Simulation summary

* La3Ni4O12 in R-3c, (02-21) surface: r²SCAN surface energy 1.1 J/m^2
* MgTi4C2N3 in Immm, (010) surface: r²SCAN surface energy 1.5 J/m^2
* TiW3 in Immm, (001) surface: r²SCAN surface energy 3.2 J/m^2
* Hf2Zr6C5O4 in C2/m, (20-1) surface: r²SCAN surface energy 1.2 J/m^2
* orthorhombic Cu1 Hf3 In1 Pt3 Sn2 (130) surface in Imm2: r²SCAN surface energy 1.9 J/m^2
* monoclinic C4 Co1 La3 (310) surface in C2/m, non-spin-polarized: r²SCAN+rVV10 surface energy 1.3 J/m^2
* PbPtCl4 in Cmc21, (011) surface: r²SCAN (remark: may be polar) surface energy 0.2 J/m^2
* BaW2O6 in C2/m, (111) surface: r²SCAN+U surface energy 0.5 J/m^2